With DFT (r2SCAN), we obtain for LiMnNp2O8 (Cmmm) an electron effective mass of 4.10 m0. With r2SCAN+rVV10, we obtain for the cesium praseodymium actinium selenide Cs3PrAc2Se6 (C2/m) an electron effective mass of 0.52 m0. With r2SCAN+rVV10, we obtain for C15H10Br4N2 (P-1) an electron effective mass of 25.00 m0. Calculations on β-RhLiO2 with DFT (r2SCAN) yield an electron effective mass of 1.20 m0. Calculations on Ti3SeBr7 (P3) with r2SCAN+U+rVV10 yield an electron effective mass of 15.00 m0. Calculations on the thallium barium neptunium sulfide Tl3Ba2NpS6 (C2/m) with r2SCAN+rVV10 yield an electron effective mass of 5.60 m0. Calculations on the silver zinc fluoride Ag2ZnF8 (P2_1/c) with DFT (r2SCAN) yield an electron effective mass of 1.50 m0. Calculations on YAg2F5 (Pnma) with DFT (r2SCAN) yield an electron effective mass of 0.52 m0. Calculations on Ag10Ge4O13 (P-1) with DFT (r2SCAN) yield an electron effective mass of 0.42 m0. With r2SCAN+rVV10, we obtain for BiBa4AsO (I4mm) an electron effective mass of 0.28 m0. Calculations on Sr3TeS2 (Immm) with r2SCAN+rVV10 yield an electron effective mass of 0.41 m0. Calculations on Sr2BiInO6 (Pn-3) with DFT (r2SCAN) yield an electron effective mass of 0.37 m0. Calculations on layered perovskite Ti3Ag2La2O10 with DFT (r2SCAN) yield an electron effective mass of 0.66 m0. Calculations on the rubidium lanthanum cadmium oxide RbLaCdO3 (P2_1/m) with DFT (r2SCAN) yield an electron effective mass of 0.65 m0. With DFT (r2SCAN), we obtain for the barium lead titanium oxide BaPb3Ti4O12 (Pmm2) an electron effective mass of 0.93 m0. Calculations on SmO2H (P2_1/m) with DFT (r2SCAN) yield an electron effective mass of 0.49 m0. Calculations on CeNF (R-3m) with DFT (r2SCAN) yield an electron effective mass of 22.00 m0. Calculations on Y2P4O13 (C222_1) with DFT (r2SCAN) yield an electron effective mass of 0.57 m0. Calculations on C28H20N2 (P-1) with r2SCAN+rVV10 yield an electron effective mass of 3.30 m0. Calculations on the titanium cobalt iridium antimonide Ti2CoIrSb2 (Pm) with DFT (r2SCAN) yield an electron effective mass of 3.10 m0. With DFT (r2SCAN), we obtain for the potassium yttrium niobium chloride K2YNb6Cl18 (R-3) an electron effective mass of 46.00 m0. Calculations on the samarium zirconium fluoride SmZrF7 (P2_1) with DFT (r2SCAN) yield an electron effective mass of 3.50 m0. Calculations on the lithium indium chromium oxide Li2InCrO4 (I-4m2) with r2SCAN+U yield an electron effective mass of 1.00 m0. Calculations on C2H8Li2N10O3 (P-1) with r2SCAN+rVV10 yield an electron effective mass of 6.40 m0.